Calculated properties

1. CeTcPH (P4/nmm): r2SCAN meta-GGA ε_2 at 0.5 eV excluding the intraband (Drude) term 42, ε_2 at 0.75 eV excluding the intraband (Drude) term 30, ε_2 at 1 eV excluding the intraband (Drude) term 26, ε_2 at 1.25 eV excluding the intraband (Drude) term 25, ε_2 at 1.5 eV excluding the intraband (Drude) term 21, ε_2 at 2 eV excluding the intraband (Drude) term 15
2. NaCaMgCrSi4O12 (C2): r²SCAN+U m_e* along a 1.9 m₀, m_e* along b 2.5 m₀
3. HfMn2Ga4 (I4/mmm): r2SCAN meta-GGA magnitude of m_s(Mn) with SOC 3.24 μ_B
4. TiCoRuAl (F-43m): r²SCAN + spin-orbit coupling valence-band split-off energy 0.046 eV, valence-band spin splitting 0.00 meV, magnitude of the conduction-band spin splitting 0.00 meV
5. Zr7Pt3 (P63mc): r2SCAN meta-GGA electron occupation of the 4d subshell per zirconium atom 3.0, band center ε_4d − E_F of occupied Zr states -1.80 eV, electron occupation of the 5d subshell per platinum atom 8.8, band center ε_5d − E_F of occupied Pt states -4.31 eV
6. ZrMnAl5 (P4/mmm): r2SCAN meta-GGA electric field gradient V_zz at Zr -4.68 ×10²¹ V/m², Zr-site field-gradient asymmetry parameter 0.00, magnitude of the Zr quadrupole coupling constant 19.9 MHz, maximum zirconium nuclear quadrupole resonance (NQR) frequency 5.97 MHz, electric field gradient V_zz at Mn 2.09 ×10²¹ V/m², Mn-site field-gradient asymmetry parameter 0.00
7. Ti4Ta2Nb2W (P-1): r2SCAN meta-GGA ε′(633 nm) -4.3, ε_2 at 633 nm 14
8. SrAl2As2O7 (R32): r²SCAN + spin-orbit coupling valence-band spin splitting 0.00 meV, magnitude of the conduction-band spin splitting 6 meV
9. B27 TiSi: r2SCAN meta-GGA computed E_g 0.00 eV [experiment: band gap 0 eV (metallic, no gap)]
10. C28H24N2O2S (C2): r²SCAN+rVV10 rigidity modulus 3.2 GPa, E-modulus 8.8 GPa, Poisson ratio 0.38, theoretical density 1.40 g/cm³, bulk modulus of elasticity 11.7 GPa, Ranganathan–Ostoja-Starzewski anisotropy index 6.2
11. KTlSiSeS2 (C2/m): r²SCAN+rVV10 electric field gradient V_zz at K 1.11 ×10²¹ V/m², K-site field-gradient asymmetry parameter 0.42, magnitude of the K quadrupole coupling constant 1.62 MHz, maximum potassium nuclear quadrupole resonance (NQR) frequency 0.833 MHz, electric field gradient V_zz at Tl 6.79 ×10²¹ V/m², Tl-site field-gradient asymmetry parameter 0.58
12. Y3Sc3Ni (C2/m): r2SCAN meta-GGA largest local spin moment inside an integration sphere 0.63 μ_B